DFT results

## SiH2OC(CH3)(CHC(CH3)(O)) adsorbed on Rh(100)
rev-vdW-DF2 results
remark: some starts fell apart, so it may be short-lived
shortest C–Rh bond length between adsorbate and surface: 2.10 angstrom
shortest O–Rh bond length between adsorbate and surface: 2.01 angstrom
shortest Si–Rh bond length between adsorbate and surface: 2.32 angstrom
longest C–C bond in the adsorbed species: 1.51 angstrom
maximum C-O bond length within the adsorbate: 1.40 angstrom
adsorbate O–Si bond length: 1.77 angstrom